Ca8AuBi5 (I-4); r2SCAN+rVV10; energy separation between the two highest valence bands: 0.00 eV
Zr2Mn3Sn (P63/mmc); r²SCAN; magnitude of the Zr spin magnetic moment with spin-orbit coupling: 0.52 Bohr magnetons; magnitude of the Mn spin magnetic moment with spin-orbit coupling: 3.54 Bohr magnetons
CaAgAsO4 (I-4); r2SCAN shifted to the HSE06 gap; n_o(589 nm): 1.70; c-axis refractive index at 589 nm: 1.68
Rb2NaPaS4 (P2/m); r2SCAN+rVV10; effective mass of holes at 4° to the ab-plane normal: 1.4 m_e; hole effective mass along b: 1.8 m_e; m_h* (4° from a): 5.5 m_e
Ti3Co2Pt (P4/mmm); r²SCAN; net magnetic moment μ: 0.5 μ_B/atom
BaAgCmTe3 (Cmcm); r2SCAN+rVV10; hole mass along the a-axis: 0.51 m_e; hole effective mass along c: 0.53 m_e; hole effective mass along b: 0.95 m_e
K2LiInBr6 (P21/c); r2SCAN+rVV10; mean atoms-in-molecules (AIM) charge on K: 0.85 e; mean atoms-in-molecules (AIM) charge on Li: 0.92 e; mean atoms-in-molecules (AIM) charge on In: 1.55 e; mean atoms-in-molecules (AIM) charge on Br: -0.69 e
MnSc3N4 (Cmmm); r²SCAN; atomic volume: 11 Å3/atom